r2SCAN+rVV10 predicts that BaMnPbS3 in Cmcm has a nearest neighbours (Mn–S) of 2.38 Å, a nearest neighbours (Pb–S) of 2.92 Å and a nearest neighbours (Ba–S) of 3.20 Å.

DFT-r2SCAN gives Ca3Sn7Zn2 in P2/m a nearest neighbours (Zn–Sn) of 2.57 Å and a nearest neighbours (Ca–Sn) of 3.31 Å.

DFT-r2SCAN gives Y2IrPt3Ge4 in P-4m2 a nearest neighbours (Pt–Ge) of 2.42 Å, a nearest neighbours (Ir–Ge) of 2.51 Å and a nearest neighbours (Y–Ge) of 3.12 Å.

r2SCAN+U gives Mg14NiAlO16 in Pmmm a nearest neighbours (Al–O) of 1.81 Å, a nearest neighbours (Mg–O) of 2.03 Å and a nearest neighbours (Ni–O) of 2.08 Å.

r2SCAN+rVV10 predicts that Cl3CsZn in C2/m has a nearest neighbours (Zn–Cl) of 2.21 Å and a nearest neighbours (Cs–Cl) of 3.47 Å.

DFT-r2SCAN gives SrCa2ZnF8 in P2/m a nearest neighbours (Zn–F) of 2.06 Å, a nearest neighbours (Ca–F) of 2.30 Å and a nearest neighbours (Sr–F) of 2.39 Å.

DFT-r2SCAN predicts that Ni2SnTa in P63/mmc has a nearest neighbours (Ni–Ni) of 2.42 Å, a nearest neighbours (Ni–Sn) of 2.52 Å and a nearest neighbours (Ni–Ta) of 2.69 Å.

DFT-r2SCAN gives LiMoO2(AsO4) in Pna21 a nearest neighbours (As–O) of 1.68 Å, a nearest neighbours (Mo–O) of 1.69 Å and a nearest neighbours (Li–O) of 1.97 Å.

DFT-r2SCAN predicts that Ga5InSn4 in P4/mmm has a nearest neighbours (Ga–Sn) of 3.08 Å and a nearest neighbours (In–Ga) of 3.14 Å.

r2SCAN+rVV10 gives CuH12I4N4 in C2/m a nearest neighbours (N–H) of 1.02 Å, a nearest neighbours (Cu–N) of 2.02 Å and a nearest neighbours (H–I) of 2.74 Å.

r2SCAN+rVV10 predicts that C15H15N3OS in P-1 has a nearest neighbours (H–O) of 0.99 Å, a nearest neighbours (H–N) of 1.02 Å, a nearest neighbours (C–H) of 1.08 Å, a nearest neighbours (C–N) of 1.30 Å, a nearest neighbours (C–O) of 1.34 Å and a nearest neighbours (C–C) of 1.38 Å.

DFT-r2SCAN predicts that Fe3Ni12V in P4/mmm has a nearest neighbours (Fe–Ni) of 2.47 Å, a nearest neighbours (Ni–Ni) of 2.48 Å and a nearest neighbours (V–Ni) of 2.48 Å.

r2SCAN+rVV10 predicts that In2TaF8 in P-1 has a nearest neighbours (Ta–F) of 1.90 Å and a nearest neighbours (In–F) of 2.21 Å.

DFT-r2SCAN gives Ge5Ru3Y2 in Ibam a nearest neighbours (Ru–Ge) of 2.40 Å and a nearest neighbours (Y–Ge) of 2.97 Å.

DFT-r2SCAN predicts that Am2NaS3 in Immm has a nearest neighbours (Am–S) of 2.83 Å and a nearest neighbours (Na–S) of 2.85 Å.

DFT-r2SCAN gives NiSn2Y2 in C2/m a nearest neighbours (Ni–Sn) of 2.54 Å and a nearest neighbours (Y–Sn) of 3.08 Å.

r2SCAN+rVV10 predicts that NiV2S6 in C2/m has a nearest neighbours (Ni–S) of 2.17 Å and a nearest neighbours (V–S) of 2.35 Å.

DFT-r2SCAN gives CoSe8Ti4 in C2/m a nearest neighbours (Ti–Se) of 2.52 Å and a nearest neighbours (Co–Se) of 2.54 Å.

DFT-r2SCAN gives AgAu3Pd4 in P2/m a nearest neighbours (Pd–Pd) of 2.75 Å, a nearest neighbours (Pd–Au) of 2.80 Å and a nearest neighbours (Ag–Au) of 2.84 Å.

DFT-r2SCAN gives RuTa2V in P4/mmm a nearest neighbours (Ta–V) of 2.71 Å and a nearest neighbours (Ta–Ru) of 2.74 Å.

DFT-r2SCAN gives Ba2GaPPt6 in R-3m a nearest neighbours (Pt–P) of 2.36 Å, a nearest neighbours (Pt–Ga) of 2.54 Å and a nearest neighbours (Ba–Pt) of 3.36 Å.

r2SCAN+rVV10 gives Se2V in C2/m a nearest neighbours (V–Se) of 2.47 Å.

DFT-r2SCAN gives RuScSi in Pnma a nearest neighbours (Ru–Si) of 2.42 Å and a nearest neighbours (Sc–Ru) of 2.81 Å.

DFT-r2SCAN predicts that FeIr3La2P4 in P-4m2 has a nearest neighbours (Ir–P) of 2.36 Å, a nearest neighbours (Fe–P) of 2.44 Å and a nearest neighbours (La–P) of 3.12 Å.